Computed values

gaseous Hf(OMe)2, name: dimethoxohafnium by G0W0@ωB97X-D3(BJ)//ωB97X-D3(BJ) (remark: not checked against measurements) => ionisation energy of occupied level 7, counted from the highest, degenerate levels grouped 22.1 eV, ionisation energy of occupied level 8, counted from the highest, degenerate levels grouped 30.2 eV
gaseous TiF2Cl, name: chlorodifluorotitanium by G0W0@ωB97X-D3(BJ)//ωB97X-D3(BJ) (remark: not checked against measurements) => ionisation energy of occupied level 7, counted from the highest, degenerate levels grouped 16.2 eV, ionisation energy of occupied level 8, counted from the highest, degenerate levels grouped 16.4 eV, ionisation energy of occupied level 9, counted from the highest, degenerate levels grouped 24.7 eV, ionisation energy of occupied level 10, counted from the highest, degenerate levels grouped 36.2 eV
gaseous Ta(NEt)Br3, name: tribromo(ethylimido)tantalum by G0W0@ωB97X-D3(BJ)//ωB97X-D3(BJ) (remark: not checked against measurements) => ionisation energy of occupied level 7, counted from the highest, degenerate levels grouped 13.2 eV, ionisation energy of occupied level 8, counted from the highest, degenerate levels grouped 13.5 eV, ionisation energy of occupied level 9, counted from the highest, degenerate levels grouped 13.5 eV, ionisation energy of occupied level 10, counted from the highest, degenerate levels grouped 14.2 eV, ionisation energy of occupied level 11, counted from the highest, degenerate levels grouped 15.6 eV, ionisation energy of occupied level 12, counted from the highest, degenerate levels grouped 16.2 eV
gaseous SiEtF2, name: ethyldifluorosilicon by G0W0@ωB97X-D3(BJ)//ωB97X-D3(BJ) (remark: not checked against measurements) => ionisation energy of occupied level 7, counted from the highest, degenerate levels grouped 15.3 eV, ionisation energy of occupied level 8, counted from the highest, degenerate levels grouped 15.6 eV, ionisation energy of occupied level 9, counted from the highest, degenerate levels grouped 16.2 eV, ionisation energy of occupied level 10, counted from the highest, degenerate levels grouped 16.4 eV, ionisation energy of occupied level 11, counted from the highest, degenerate levels grouped 16.6 eV, ionisation energy of occupied level 12, counted from the highest, degenerate levels grouped 17.4 eV
gaseous Mo(CO)5(py), name: pentacarbonyl(pyridine)molybdenum by G0W0@ωB97X-D3(BJ)//ωB97X-D3(BJ) (remark: not checked against measurements) => ionisation energy of occupied level 7, counted from the highest, degenerate levels grouped 13.8 eV, ionisation energy of occupied level 8, counted from the highest, degenerate levels grouped 13.9 eV, ionisation energy of occupied level 9, counted from the highest, degenerate levels grouped 14.4 eV, ionisation energy of occupied level 10, counted from the highest, degenerate levels grouped 14.7 eV, ionisation energy of occupied level 11, counted from the highest, degenerate levels grouped 14.9 eV, ionisation energy of occupied level 12, counted from the highest, degenerate levels grouped 15.0 eV
gaseous V(OH)(OEt)3, name: triethoxo(hydroxo)vanadium by G0W0@ωB97X-D3(BJ)//ωB97X-D3(BJ) (remark: not checked against measurements) => ionisation energy of occupied level 7, counted from the highest, degenerate levels grouped 12.2 eV, ionisation energy of occupied level 8, counted from the highest, degenerate levels grouped 13.4 eV, ionisation energy of occupied level 9, counted from the highest, degenerate levels grouped 13.7 eV, ionisation energy of occupied level 10, counted from the highest, degenerate levels grouped 14.2 eV, ionisation energy of occupied level 11, counted from the highest, degenerate levels grouped 14.5 eV, ionisation energy of occupied level 12, counted from the highest, degenerate levels grouped 15.6 eV
gaseous TiF3(NH2), name: amidotrifluorotitanium by G0W0@ωB97X-D3(BJ)//ωB97X-D3(BJ) (remark: not checked against measurements) => ionisation energy of occupied level 7, counted from the highest, degenerate levels grouped 16.2 eV, ionisation energy of occupied level 8, counted from the highest, degenerate levels grouped 17.6 eV, ionisation energy of occupied level 9, counted from the highest, degenerate levels grouped 27.1 eV, ionisation energy of occupied level 10, counted from the highest, degenerate levels grouped 36.0 eV
gaseous Ni(EtCp)(OH), name: (ethylcyclopentadienyl)(hydroxo)nickel by G0W0@ωB97X-D3(BJ)//ωB97X-D3(BJ) (remark: not checked against measurements) => ionisation energy of occupied level 7, counted from the highest, degenerate levels grouped 9.9 eV, ionisation energy of occupied level 8, counted from the highest, degenerate levels grouped 10.4 eV, ionisation energy of occupied level 9, counted from the highest, degenerate levels grouped 10.4 eV, ionisation energy of occupied level 10, counted from the highest, degenerate levels grouped 10.8 eV, ionisation energy of occupied level 11, counted from the highest, degenerate levels grouped 11.2 eV, ionisation energy of occupied level 12, counted from the highest, degenerate levels grouped 11.9 eV
gaseous SiMe3(O2CH), name: (formato)trimethylsilane by G0W0@ωB97X-D3(BJ)//ωB97X-D3(BJ) => ionisation energy of occupied level 7, counted from the highest, degenerate levels grouped 14.1 eV, ionisation energy of occupied level 8, counted from the highest, degenerate levels grouped 14.6 eV, ionisation energy of occupied level 9, counted from the highest, degenerate levels grouped 14.7 eV, ionisation energy of occupied level 10, counted from the highest, degenerate levels grouped 15.3 eV, ionisation energy of occupied level 11, counted from the highest, degenerate levels grouped 15.6 eV, ionisation energy of occupied level 12, counted from the highest, degenerate levels grouped 16.6 eV
gaseous MnCp(CO)2(OH2), name: aquadicarbonyl(cyclopentadienyl)manganese by G0W0@ωB97X-D3(BJ)//ωB97X-D3(BJ) (remark: not checked against measurements) => ionisation energy of occupied level 7, counted from the highest, degenerate levels grouped 13.4 eV, ionisation energy of occupied level 8, counted from the highest, degenerate levels grouped 13.8 eV, ionisation energy of occupied level 9, counted from the highest, degenerate levels grouped 13.9 eV, ionisation energy of occupied level 10, counted from the highest, degenerate levels grouped 13.9 eV, ionisation energy of occupied level 11, counted from the highest, degenerate levels grouped 14.6 eV, ionisation energy of occupied level 12, counted from the highest, degenerate levels grouped 14.8 eV
gaseous Ta(NtBu)H, name: (tert-butylimido)hydridotantalum by G0W0@ωB97X-D3(BJ)//ωB97X-D3(BJ) (remark: not checked against measurements; a ground state's spin is unsure; spin-contaminated; lacks the spin-orbit correction) => ionisation energy of occupied level 7, counted from the highest, degenerate levels grouped 13.9 eV, ionisation energy of occupied level 8, counted from the highest, degenerate levels grouped 15.2 eV, ionisation energy of occupied level 9, counted from the highest, degenerate levels grouped 15.4 eV, ionisation energy of occupied level 10, counted from the highest, degenerate levels grouped 17.6 eV, ionisation energy of occupied level 11, counted from the highest, degenerate levels grouped 22.3 eV, ionisation energy of occupied level 12, counted from the highest, degenerate levels grouped 22.7 eV
gaseous P(NHMe)3, name: tris(methylamino)phosphine by G0W0@ωB97X-D3(BJ)//ωB97X-D3(BJ) => ionisation energy of occupied level 7, counted from the highest, degenerate levels grouped 13.8 eV, ionisation energy of occupied level 8, counted from the highest, degenerate levels grouped 13.8 eV, ionisation energy of occupied level 9, counted from the highest, degenerate levels grouped 14.7 eV, ionisation energy of occupied level 10, counted from the highest, degenerate levels grouped 14.9 eV, ionisation energy of occupied level 11, counted from the highest, degenerate levels grouped 15.3 eV, ionisation energy of occupied level 12, counted from the highest, degenerate levels grouped 15.9 eV
gaseous CrOF3, name: trifluorooxochromium by G0W0@ωB97X-D3(BJ)//ωB97X-D3(BJ) (remark: not checked against measurements) => ionisation energy of occupied level 7, counted from the highest, degenerate levels grouped 17.2 eV, ionisation energy of occupied level 8, counted from the highest, degenerate levels grouped 17.5 eV, ionisation energy of occupied level 9, counted from the highest, degenerate levels grouped 17.7 eV, ionisation energy of occupied level 10, counted from the highest, degenerate levels grouped 31.1 eV, ionisation energy of occupied level 11, counted from the highest, degenerate levels grouped 36.8 eV, ionisation energy of occupied level 12, counted from the highest, degenerate levels grouped 37.2 eV
gaseous CCl3Br, name: bromotrichloromethane by G0W0@ωB97X-D3(BJ)//ωB97X-D3(BJ) => ionisation energy of occupied level 7, counted from the highest, degenerate levels grouped 16.6 eV
gaseous SiF2(OH), name: difluoro(hydroxo)silicon by G0W0@ωB97X-D3(BJ)//ωB97X-D3(BJ) (remark: not checked against measurements) => ionisation energy of occupied level 7, counted from the highest, degenerate levels grouped 16.7 eV, ionisation energy of occupied level 8, counted from the highest, degenerate levels grouped 17.1 eV, ionisation energy of occupied level 9, counted from the highest, degenerate levels grouped 17.8 eV, ionisation energy of occupied level 10, counted from the highest, degenerate levels grouped 18.6 eV, ionisation energy of occupied level 11, counted from the highest, degenerate levels grouped 20.4 eV, ionisation energy of occupied level 12, counted from the highest, degenerate levels grouped 32.5 eV
gaseous Mo(O)EtCl, name: chloro(ethyl)oxomolybdenum by G0W0@ωB97X-D3(BJ)//ωB97X-D3(BJ) (remark: not checked against measurements; a ground state's spin is unsure) => ionisation energy of occupied level 7, counted from the highest, degenerate levels grouped 13.5 eV, ionisation energy of occupied level 8, counted from the highest, degenerate levels grouped 13.8 eV, ionisation energy of occupied level 9, counted from the highest, degenerate levels grouped 13.8 eV, ionisation energy of occupied level 10, counted from the highest, degenerate levels grouped 14.9 eV, ionisation energy of occupied level 11, counted from the highest, degenerate levels grouped 15.9 eV, ionisation energy of occupied level 12, counted from the highest, degenerate levels grouped 16.9 eV
gaseous Mo(NtBu)F, name: (tert-butylimido)fluoromolybdenum by G0W0@ωB97X-D3(BJ)//ωB97X-D3(BJ) (remark: not checked against measurements) => ionisation energy of occupied level 7, counted from the highest, degenerate levels grouped 12.5 eV, ionisation energy of occupied level 8, counted from the highest, degenerate levels grouped 12.6 eV, ionisation energy of occupied level 9, counted from the highest, degenerate levels grouped 13.4 eV, ionisation energy of occupied level 10, counted from the highest, degenerate levels grouped 13.7 eV, ionisation energy of occupied level 11, counted from the highest, degenerate levels grouped 14.2 eV, ionisation energy of occupied level 12, counted from the highest, degenerate levels grouped 14.2 eV
gaseous Zn(iBu), name: isobutylzinc by G0W0@ωB97X-D3(BJ)//ωB97X-D3(BJ) (remark: not checked against measurements) => ionisation energy of occupied level 7, counted from the highest, degenerate levels grouped 13.7 eV, ionisation energy of occupied level 8, counted from the highest, degenerate levels grouped 14.8 eV, ionisation energy of occupied level 9, counted from the highest, degenerate levels grouped 14.9 eV, ionisation energy of occupied level 10, counted from the highest, degenerate levels grouped 15.7 eV, ionisation energy of occupied level 11, counted from the highest, degenerate levels grouped 16.4 eV, ionisation energy of occupied level 12, counted from the highest, degenerate levels grouped 16.5 eV
gaseous Al(EtCp)Me, name: (ethylcyclopentadienyl)(methyl)aluminium by G0W0@ωB97X-D3(BJ)//ωB97X-D3(BJ) (remark: not checked against measurements) => ionisation energy of occupied level 7, counted from the highest, degenerate levels grouped 12.3 eV, ionisation energy of occupied level 8, counted from the highest, degenerate levels grouped 12.5 eV, ionisation energy of occupied level 9, counted from the highest, degenerate levels grouped 13.0 eV, ionisation energy of occupied level 10, counted from the highest, degenerate levels grouped 13.4 eV, ionisation energy of occupied level 11, counted from the highest, degenerate levels grouped 13.5 eV, ionisation energy of occupied level 12, counted from the highest, degenerate levels grouped 13.7 eV
gaseous WCl5(thf), name: pentachloro(tetrahydrofuran)tungsten by G0W0@ωB97X-D3(BJ)//ωB97X-D3(BJ) (remark: not checked against measurements) => ionisation energy of occupied level 7, counted from the highest, degenerate levels grouped 12.4 eV, ionisation energy of occupied level 8, counted from the highest, degenerate levels grouped 12.8 eV, ionisation energy of occupied level 9, counted from the highest, degenerate levels grouped 13.0 eV, ionisation energy of occupied level 10, counted from the highest, degenerate levels grouped 13.1 eV, ionisation energy of occupied level 11, counted from the highest, degenerate levels grouped 13.2 eV, ionisation energy of occupied level 12, counted from the highest, degenerate levels grouped 13.2 eV
gaseous ZrCl2(NMe2), name: dichloro(dimethylamido)zirconium by G0W0@ωB97X-D3(BJ)//ωB97X-D3(BJ) (remark: not checked against measurements) => ionisation energy of occupied level 7, counted from the highest, degenerate levels grouped 12.5 eV, ionisation energy of occupied level 8, counted from the highest, degenerate levels grouped 12.9 eV, ionisation energy of occupied level 9, counted from the highest, degenerate levels grouped 13.8 eV, ionisation energy of occupied level 10, counted from the highest, degenerate levels grouped 14.5 eV, ionisation energy of occupied level 11, counted from the highest, degenerate levels grouped 15.8 eV, ionisation energy of occupied level 12, counted from the highest, degenerate levels grouped 16.1 eV
gaseous Al(vinyl)2, name: divinylaluminium by G0W0@ωB97X-D3(BJ)//ωB97X-D3(BJ) (remark: not checked against measurements) => ionisation energy of occupied level 7, counted from the highest, degenerate levels grouped 12.4 eV, ionisation energy of occupied level 8, counted from the highest, degenerate levels grouped 13.8 eV, ionisation energy of occupied level 9, counted from the highest, degenerate levels grouped 14.3 eV, ionisation energy of occupied level 10, counted from the highest, degenerate levels grouped 15.7 eV, ionisation energy of occupied level 11, counted from the highest, degenerate levels grouped 15.8 eV, ionisation energy of occupied level 12, counted from the highest, degenerate levels grouped 18.8 eV
gaseous SiH2(OSiH3), name: dihydrido(siloxo)silicon by G0W0@ωB97X-D3(BJ)//ωB97X-D3(BJ) (remark: not checked against measurements) => ionisation energy of occupied level 7, counted from the highest, degenerate levels grouped 14.4 eV, ionisation energy of occupied level 8, counted from the highest, degenerate levels grouped 14.7 eV, ionisation energy of occupied level 9, counted from the highest, degenerate levels grouped 15.1 eV, ionisation energy of occupied level 10, counted from the highest, degenerate levels grouped 17.0 eV, ionisation energy of occupied level 11, counted from the highest, degenerate levels grouped 17.3 eV, ionisation energy of occupied level 12, counted from the highest, degenerate levels grouped 19.6 eV
gaseous Pd(OH)(Me-amd), name: (N,N'-dimethylacetamidinato)(hydroxo)palladium by G0W0@ωB97X-D3(BJ)//ωB97X-D3(BJ) (remark: not checked against measurements) => ionisation energy of occupied level 7, counted from the highest, degenerate levels grouped 11.5 eV, ionisation energy of occupied level 8, counted from the highest, degenerate levels grouped 12.3 eV, ionisation energy of occupied level 9, counted from the highest, degenerate levels grouped 12.6 eV, ionisation energy of occupied level 10, counted from the highest, degenerate levels grouped 14.0 eV, ionisation energy of occupied level 11, counted from the highest, degenerate levels grouped 14.4 eV, ionisation energy of occupied level 12, counted from the highest, degenerate levels grouped 14.7 eV
gaseous AsMe2(tBu), name: (tert-butyl)dimethylarsine by G0W0@ωB97X-D3(BJ)//ωB97X-D3(BJ) => ionisation energy of occupied level 7, counted from the highest, degenerate levels grouped 13.9 eV, ionisation energy of occupied level 8, counted from the highest, degenerate levels grouped 14.1 eV, ionisation energy of occupied level 9, counted from the highest, degenerate levels grouped 14.7 eV, ionisation energy of occupied level 10, counted from the highest, degenerate levels grouped 15.1 eV, ionisation energy of occupied level 11, counted from the highest, degenerate levels grouped 15.4 eV, ionisation energy of occupied level 12, counted from the highest, degenerate levels grouped 17.0 eV
gaseous SiMe3(nBu), name: butyltrimethylsilane by G0W0@ωB97X-D3(BJ)//ωB97X-D3(BJ) => ionisation energy of occupied level 7, counted from the highest, degenerate levels grouped 13.5 eV, ionisation energy of occupied level 8, counted from the highest, degenerate levels grouped 13.6 eV, ionisation energy of occupied level 9, counted from the highest, degenerate levels grouped 13.7 eV, ionisation energy of occupied level 10, counted from the highest, degenerate levels grouped 14.2 eV, ionisation energy of occupied level 11, counted from the highest, degenerate levels grouped 14.5 eV, ionisation energy of occupied level 12, counted from the highest, degenerate levels grouped 14.8 eV
gaseous Ga(NEtMe)2, name: bis(ethylmethylamido)gallium by G0W0@ωB97X-D3(BJ)//ωB97X-D3(BJ) (remark: not checked against measurements) => ionisation energy of occupied level 7, counted from the highest, degenerate levels grouped 12.2 eV, ionisation energy of occupied level 8, counted from the highest, degenerate levels grouped 12.4 eV, ionisation energy of occupied level 9, counted from the highest, degenerate levels grouped 12.6 eV, ionisation energy of occupied level 10, counted from the highest, degenerate levels grouped 12.8 eV, ionisation energy of occupied level 11, counted from the highest, degenerate levels grouped 13.4 eV, ionisation energy of occupied level 12, counted from the highest, degenerate levels grouped 13.7 eV
gaseous ScCl3(OH2), name: aquatrichloroscandium by G0W0@ωB97X-D3(BJ)//ωB97X-D3(BJ) (remark: not checked against measurements) => ionisation energy of occupied level 7, counted from the highest, degenerate levels grouped 18.3 eV, ionisation energy of occupied level 8, counted from the highest, degenerate levels grouped 21.9 eV, ionisation energy of occupied level 9, counted from the highest, degenerate levels grouped 23.9 eV, ionisation energy of occupied level 10, counted from the highest, degenerate levels grouped 35.4 eV
gaseous TiCl4(thf), name: tetrachloro(tetrahydrofuran)titanium by G0W0@ωB97X-D3(BJ)//ωB97X-D3(BJ) (remark: not checked against measurements) => ionisation energy of occupied level 7, counted from the highest, degenerate levels grouped 12.6 eV, ionisation energy of occupied level 8, counted from the highest, degenerate levels grouped 12.8 eV, ionisation energy of occupied level 9, counted from the highest, degenerate levels grouped 12.8 eV, ionisation energy of occupied level 10, counted from the highest, degenerate levels grouped 12.9 eV, ionisation energy of occupied level 11, counted from the highest, degenerate levels grouped 13.2 eV, ionisation energy of occupied level 12, counted from the highest, degenerate levels grouped 13.3 eV
gaseous Cu(hfac), name: (hexafluoroacetylacetonato)copper by G0W0@ωB97X-D3(BJ)//ωB97X-D3(BJ) (remark: not checked against measurements) => ionisation energy of occupied level 7, counted from the highest, degenerate levels grouped 12.4 eV, ionisation energy of occupied level 8, counted from the highest, degenerate levels grouped 14.2 eV, ionisation energy of occupied level 9, counted from the highest, degenerate levels grouped 14.7 eV, ionisation energy of occupied level 10, counted from the highest, degenerate levels grouped 15.1 eV, ionisation energy of occupied level 11, counted from the highest, degenerate levels grouped 15.4 eV, ionisation energy of occupied level 12, counted from the highest, degenerate levels grouped 15.9 eV
gaseous SiMe3(nPr), name: trimethyl(propyl)silane by G0W0@ωB97X-D3(BJ)//ωB97X-D3(BJ) => ionisation energy of occupied level 7, counted from the highest, degenerate levels grouped 13.8 eV, ionisation energy of occupied level 8, counted from the highest, degenerate levels grouped 14.3 eV, ionisation energy of occupied level 9, counted from the highest, degenerate levels grouped 14.7 eV, ionisation energy of occupied level 10, counted from the highest, degenerate levels grouped 15.8 eV, ionisation energy of occupied level 11, counted from the highest, degenerate levels grouped 19.4 eV
gaseous V(SH)4, name: tetrakis(sulfanyl)vanadium by G0W0@ωB97X-D3(BJ)//ωB97X-D3(BJ) (remark: not checked against measurements) => ionisation energy of occupied level 7, counted from the highest, degenerate levels grouped 11.0 eV, ionisation energy of occupied level 8, counted from the highest, degenerate levels grouped 11.1 eV, ionisation energy of occupied level 9, counted from the highest, degenerate levels grouped 11.2 eV, ionisation energy of occupied level 10, counted from the highest, degenerate levels grouped 11.7 eV, ionisation energy of occupied level 11, counted from the highest, degenerate levels grouped 14.2 eV, ionisation energy of occupied level 12, counted from the highest, degenerate levels grouped 14.4 eV